crystal & space group & system & functional & remark & result \\
\hline
P vacancy (V_P) near the heterojunction of pseudomorphic In$_{0.5}$Ga$_{0.5}$As with InP(001) & - & 2.3 Å into the InP from interface 1, at a site bonded to 4 In, Fermi level at the VBM of In0.5Ga0.5As, against black P & r2SCAN & one site in one model; not checked against measurements & formation energy of the defect with charge q = +3 3.45 eV; formation energy of the defect with charge q = +2 3.17 eV; formation energy of the defect with charge q = +1 2.47 eV; formation energy of the defect with charge q = 0 2.86 eV; formation energy of the defect with charge q = -1 3.15 eV \\
amorphous HfO2 with 6.7 OH per nm², then modified (added HCl: 0.8 per nm²) & - & recoil ejection of Cl from the surface, PKA: Cl with 1 Cl–Hf bond to the surface, depth from topmost atom: 1.27 Å, E$_{PKA}$ = 6.928 eV, direction: outward normal, cell: 1.19 nm², temperature: 0 K, one trajectory & r²SCAN molecular dynamics & a learned potential made the glass & upward displacement of the Cl atom at 67.2 fs 3.51 angstrom \\
polar o-phase (Pca21) ZrO$_{2}$ (100) film with 6 layers of metal ions and vacuum on both sides & - & c-polar, 1×2 surface cell (51 Å²), clean faces, 1 La_Zr + 1 F_O, both at the second cation layer & PBEsol on r²SCAN+rVV10 geometries & not checked against measurements & solution energy of La taking up hexagonal La$_{2}$O$_{3}$ and HF and giving off monoclinic ZrO$_{2}$ and H$_{2}$O -0.923 eV per La; doping-induced change in the vacuum level difference (dopant-side surface minus opposite surface) 0.49 eV \\
the aqueous cleavage of the Ti-O bond of Ti(OSiH3)2(OH)-OSiH3 (a cluster model of a silicate of Ti) by H2O2 (keeping its O-O bond) & - & 3 further explicit waters, etchant at 1 mol/L, a path on which the metal first binds the new group & PBE0-D3(BJ)/SMD//B3LYP-D4 & this method missed its lab check; the change with temperature is unreliable; the metal has fewer neighbors than in many solids, so may react far more easily than its film; the metal may hold too few waters; ωB97M-V's barriers on metals are below measured ones; forms with a further bridge, which can be much lower, were left out & log10 of the pseudo-first-order Eyring rate constant per bond in s⁻¹ at 80 °C and 1 mol/L etchant 4.4 \\
hexagonal 2H-MoSe$_{2}$ (P63/mmc) with Se sites 2.08% occupied by Si (6.7×10²⁰ dopants/cm³) & - & bulk layered structure, periodically repeated neutral impurities, r2SCAN+rVV10 lattice of the pure host, spin-orbit coupling not included & HSE06 on r²SCAN+rVV10 geometries & not checked against measurements & change in VBM energy due to doping, with the host atom cores as reference -0.049 eV; VBM spectral weight 91 %; Si character at the top of the valence band 0.7 %; ΔE$_{C}$ on doping (host-core aligned) 0.018 eV; remaining spectral weight at the bottom of the conduction band 95 %; Si share of the CB edge 0.2 % \\
0.25 ML O(fcc)/Ir(111)-(2×2) & - & surface Ir atom (bonded to 9 Ir, and to Cl of the adsorbate; 1.2 Å below the adsorbate-free surface's top heavy atom) beside intact adsorbed SiMeCl3, areal coverage of 0.98 per square nanometer & r²SCAN+rVV10 & at best metastable, as a reacted form is lower & shortest Ir-Ir bond distance 2.71 angstrom; Ir-Ir bond length (max) 2.73 angstrom; surface–adsorbate Ir–Cl bond length 2.62 angstrom \\
ordered Hf$_{0.5}$Zr$_{0.5}$O$_{2}$ & Pc, No. 7 & C–C complex (C$_{O}$–C$_{O}$), polar orthorhombic phase, Hf and Zr in alternate (001) planes, charge -1, spin 1/2, on the O site with 2 Hf and 2 Zr at a mean 2.19 Å and the O site with 2 Hf and 2 Zr at a mean 2.19 Å, about C1 symmetry, nucleus: Zr with 6 O at 2.04 to 2.76 Å and 2 C at 2.17 to 2.21 Å, 2.21 Å from the atom with the most spin & r²SCAN on HSE06 geometries & hardly checked against measurements for such a metal; this charge is never the stable one; the isotropic part lacks core polarization; in a test radical the isotropic part was over 25% off the all-electron value & axial hyperfine parameter b of ⁹¹Zr (defined by A∥ = a + 2b) 1.02 MHz \\
hexagonal GaN & - & interstitial Mo (Mo$_{i}$), charge +1, spin 1/2, about C3v symmetry, nucleus: Mo with 6 N at 2.25 to 2.36 Å and 6 Ga at 2.30 to 2.69 Å, part of the defect and with the most spin & r²SCAN on HSE06 geometries & transition-metal guests' couplings missed their lab check; the orbital term is left out, and may be large & isotropic hyperfine coupling constant a$_{iso}$ of ⁹⁵Mo 84.5 MHz; molybdenum-95 axial hyperfine coupling b (A∥ = a + 2b) -18.8 MHz \\
α-Al$_{2}$O$_{3}$ & - & Si–Zr complex (Si$_{Al}$–Zr$_{Al}$), charge -1, spin 1/2, about C1 symmetry, nucleus: O with 2 Al at 1.71 to 1.75 Å and 1 Zr at 2.11 Å, 2.11 Å from the atom with the most spin & HSE06 & this charge is never the stable one & integrated p spin density inside the atomic PAW sphere 0.023 electrons \\
a-In-Ga-O (cation ratio In:Ga = 1:2) & - & O atom (bonded to 2 In and 2 Ga; to 1 In and 2 Ga without the defect; 2.38 Å from the defect) at interstitial H (charge -1; as H on metal; nearest metals Ga at 1.6 Å, In at 2.1 Å, Ga at 2.8 Å, Ga at 2.8 Å and Ga at 2.8 Å) & r2SCAN & such values missed their lab check; a learned potential made the glass; usually not the lowest form at this charge & electric quadrupole coupling constant C_Q of the O-17 nucleus 4.28 MHz; asymmetry η$_{Q}$ of the quadrupole coupling tensor 0.87 \\
AlRh & Pm$\bar{3}$m, No. 221 & Mo diffusion via vacancies, at a Rh lattice site with a paired Rh vacancy, rich limits bounded by the pure elements or by spontaneously forming vacancies, no competing compounds included & RPBE on r²SCAN geometries & the same calculation in r2SCAN missed its lab check; diffusion in real samples may be far faster & E$_{a}$ for diffusion, equilibrium c$_{v}$, Rh-rich 4.86 eV; E$_{a}$ for diffusion, equilibrium c$_{v}$, Al-rich 3.27 eV \\
a-In–Ga–Zn–O with cation ratio In:Ga:Zn = 2:3:1 & - & O atom (bonded to 1 In, 1 Ga and 2 Zn; 2.96 Å from the defect) at an O vacancy holding one H (charge +1; as H on metal; the missing O was bonded to 2 Ga and 1 Zn; nearest metals Ga at 1.7 Å, Ga at 1.7 Å, Zn at 2.6 Å, Ga at 3.5 Å and Zn at 3.5 Å) & r2SCAN & not checked against measurements; a learned potential made the glass; includes a lasting rearrangement of the glass; without the cell's charged background, about 0.2 eV higher per unit of positive charge; with the core hole its sign may differ & initial-state O 1s core-level shift (CLS) from the mean O binding energy in the defect-free film 0.96 eV; initial-state chemical shift of the O 1s XPS binding energy from the same atom's defect-free value 0.45 eV \\
hydroxylated β-Ga2O3(010), with 5.8 terminal OH and 5.8 bridging OH per nm² & - & recoil ejection of H from the surface, outermost H coordinated to 1 O of the surface, one run after a 5.703 eV kick straight out along the normal, lateral cell area 1.37 nm², 0 K & r²SCAN molecular dynamics & - & normal translational energy E$_{n}$ of H at time 1.79 fs 3.18 eV; normal translational energy E$_{n}$ of H at time 4.55 fs 1.04 eV; normal translational energy E$_{n}$ of H at time 9.21 fs 0.40 eV; normal translational energy E$_{n}$ of H at time 15.95 fs 0.24 eV; normal translational energy E$_{n}$ of H at time 23.96 fs 0.20 eV \\
a-In–Ga–Zn–O with cation ratio In:Ga:Zn = 1:1:2 & - & O atom (neighbours Zn at 1.87 Å (which has 3 O), Zn at 1.96 Å (4 O), Zn at 1.97 Å (5 O), In at 2.26 Å (5 O); 2.96 Å from the defect) at an O vacancy (charge +2; the missing O was bonded to 1 Ga and 2 Zn; nearest metals Zn at 2.4 Å, Zn at 2.5 Å, Ga at 3.0 Å, Zn at 3.1 Å and Ga at 3.3 Å) & r²SCAN with half a core hole & such values missed their lab check; a learned potential made the glass & O K-edge absorption onset shift relative to the same atom without the defect -0.54 eV; O K-edge XAS spectral centroid relative to that of the same atom in the absence of the defect 0.06 eV \\
initially bare ZrN(100), after adsorbing 4.8 Cl per nm² & - & removal of one surface atom as ZrCl4(g), 0.84 nm² cell & rev-vdW-DF2//r²SCAN+rVV10 & not checked against measurements; an upper bound & ΔE$_{removal}$ at the most favorable site found, with any ligands drawn from the surface 5.91 eV \\
gaseous AlMe3(C2H4) & - & name: (ethylene)trimethylaluminium & binary-encounter-Bethe (BEB) theory on G0W0 levels//ωB97X-D3(BJ) & this method missed its lab check & σ$_{max}$ (total electron-impact ionization) 19.1 Å² \\